First-principles data

HISS run on monoclinic HfO2, Tc-for-Hf substitution, M_tot = 1 μ_B at q = -4, M_tot = 0 μ_B at q = -5 (remark: one charge is never the lowest (negative U); the host also self-traps holes; such values missed their lab check) finished: vertical emission energy if radiative (hole capture at charge -5) = 5.01 eV
transition-state theory on r2SCAN+rVV10 run on Ru monomer on Cu(111) with a quarter of the first-layer atoms replaced by Ir (remark: not checked against measurements; the added element's arrangement is assumed; the prefactor is assumed, and may be tenfold off) finished: rate per path of exchange with a surface atom (25 °C) = 5.5e-08 s⁻¹, rate per path of exchange with a surface atom (100 °C) = 0.00047 s⁻¹, rate per path of exchange with a surface atom (250 °C) = 14 s⁻¹, rate per path of exchange with a surface atom (400 °C) = 4200 s⁻¹
a collision-limit estimate on r2SCAN-D4//PBE0-D3(BJ) run on gas-phase reaction MgCl(NiPr2) → MgCl + NiPr2 (remark: not checked against measurements) finished: log10 of an upper bound on the high-pressure rate constant in s⁻¹ (200 °C) = -11.7, log10 of an upper bound on the high-pressure rate constant in s⁻¹ (300 °C) = -6.4, log10 of an upper bound on the high-pressure rate constant in s⁻¹ (400 °C) = -2.7
rev-vdW-DF2 run on Cl atom transfer from adsorbed SiClI3 to the Si-terminated Mo3Si(110) surface, leaving SiI3* (remark: not checked against measurements) finished: reaction energy (each species adsorbed separately) = -0.23 eV
r2SCAN-D4//ωB97X-D3(BJ) run on gaseous OsF, name: osmium monofluoride (remark: not checked against measurements) finished: anion vertical detachment energy = 2.14 eV
ωB97M-V//ωB97X-D3(BJ) run on gas-phase dissociation InPhCl2⁺ → InPhCl + Cl⁺ (remark: not checked against measurements) finished: dissociation energy at 0 K = 7.69 eV
transition-state theory with Eckart tunneling on ωB97M-V//ωB97X-D3(BJ) run on gas-phase reaction Si(CH3)2(N(CH3)2)2 + Si(OH)2(OSiH3)2 → Si(CH3)2(N(CH3)2)(OSi(OH)(OSiH3)2) + HN(CH3)2, second reactant: a molecular model of a geminal silanol; surface modeled: silica (remark: not checked against measurements; part of the path wasn't followed, so the barrier may be higher) finished: log10 of the rate constant in cm³ molecule⁻¹ s⁻¹ (100 °C, high-pressure limit) = -21.3, log10 of the rate constant in cm³ molecule⁻¹ s⁻¹ (200 °C, high-pressure limit) = -20.6, log10 of the rate constant in cm³ molecule⁻¹ s⁻¹ (300 °C, high-pressure limit) = -20.2, log10 of the rate constant in cm³ molecule⁻¹ s⁻¹ (400 °C, high-pressure limit) = -19.8
DFT (r2SCAN) run on O vacancy in an Ru(0001)–a-SiO2–Ru(0001) sandwich containing 1.1 surplus O atoms per nm², distance to the outermost electrode plane 6.4 Å, interface 2, in am-SiO2, coordination 2 Si, sheet density 10.5×10¹³ cm⁻² (remark: one site in one model; not checked against measurements) finished: formation energy at the electrode's Fermi level (against O2 molecules) = 5.71 eV, scavenging energy to move this site's O into the electrode (negative if favourable) (between the electrode's inner atoms) = 6.66 eV, energy to move this site's O to the nearer interface (negative if favourable) = 2.69 eV
DFT (r2SCAN) run on Ag3Sb (space group Pmmn), r2SCAN-relaxed structure, a < c < b finished: ballistic conductance per area (across the (111) plane) = 0.261 ×10¹⁵ S/m²
r2SCAN with semicore states run on a-In–Ga–Zn–O with cation ratio In:Ga:Zn = 2:2:1, Zn atom (bonded to 3 O at 1.88 to 1.98 Å), defect-free, melt-quenched sample 3 (remark: such values missed their lab check; a learned potential made the glass) finished: quadrupole coupling C_Q of ⁶⁷Zn = 49.4 MHz
DFT (PBEsol) run on rutile stannic oxide (space group P42/mnm), H interstitial (H_i), charge state +1 finished: distance from H to O (the nearest O) = 1.01 Å, stretching force constant between H and O (the nearest O) = 32.5 eV/Å², distance from H to O (the 2nd nearest O) = 1.95 Å, stretching force constant between H and O (the 2nd nearest O) = -2.1 eV/Å², distance from H to O (the 3rd to 4th nearest O) = 2.34 Å, stretching force constant between H and O (the 3rd to 4th nearest O) = -0.5 eV/Å²
PBEsol ΔSCF on r2SCAN+rVV10 geometries run on Si(100)-(2×1) with two H atoms per dimer, one at each end, Cl atom (bonded to Hf; one of 4 alike) of intact adsorbed HfCl4, coverage = 0.85/nm2 (remark: not checked against measurements) finished: core-level Cl 2p3/2 binding-energy shift (relative to Cl bonded to Hf in gaseous HfCl4) = -1.79 eV